substitutional point defect Hf_N in an unsupported h-BN monolayer | r2SCAN+rVV10 (remark: such values missed their lab check) | (+/2+) level relative to the valence band maximum -1.55 eV | vacuum-aligned ε(+2/+1) -7.59 eV
rhombohedral LaAlO3 [R-3c], Au on La's site | DD-RSH-CAM (remark: spin-orbit coupling matters here, and is left out; less sure for a partly filled d or f shell; r2SCAN misplaces the host's 4f levels; the host's gap may be too wide) | (3-/2-) level relative to the valence band maximum 5.81 eV | (3-/2-) level's depth below the conduction band minimum 0.61 eV
antimonselite (Sb₂Se₃), F at an interstitial site | HSE06 (remark: a lower state may be missing; this method missed its lab check) | (-/+) level relative to the valence band maximum 0.46 eV | (-/+) level's depth below the conduction band minimum 0.98 eV
Al₈SbAs₇ [F4̄3m], Cl atom occupying an As lattice site, an ordered alloy, on the 24g site with 4 Al neighbours at a mean 2.47 Å | r2SCAN with HSE06 band edges | (0/2+) level relative to the valence band maximum 0.94 eV | (0/2+) level's depth below the conduction band minimum 0.71 eV
beta-Si₃N₄ [P6₃/m], B-vacancy pair (B_Si–V_N), on the N site with 3 Si neighbours at a mean 1.73 Å, net spin 0 μB at charge +2 and 1 μB at charge +1 | DD-r2SCAN (remark: one charge is never the lowest (negative U)) | (+/2+) level relative to the valence band maximum 2.09 eV | (+/2+) level's depth below the conduction band minimum 4.86 eV
c-Si, As-Pt pair (As_Si–Pt_Si), in its lowest form at each charge | r2SCAN (remark: the spin is unsure; one charge would lose its carrier to a band) | (-/0) level relative to the valence band maximum 0.82 eV | pressure coefficient of the (0/-1) transition level relative to the valence band maximum 0 meV/GPa | shift per unit pressure of the (0/-1) trap depth measured from the conduction band edge, EC − ET -17 meV/GPa
alpha-quartz SiO₂, Hf-O pair (Hf_Si–Oᵢ), in its lowest form at each charge | r2SCAN (remark: not checked against measurements) | (2-/-) level relative to the valence band maximum 3.54 eV
wurtzite AlN [P63mc], Be on Al's site next to interstitial H, net spin 1 μB at charge -1 and 0 μB at charge -2 | DD-r2SCAN (remark: one charge is never the lowest (negative U); the pair isn't bound at some charges) | (2-/-) level relative to the valence band maximum 3.43 eV | (2-/-) level's depth below the conduction band minimum 3.22 eV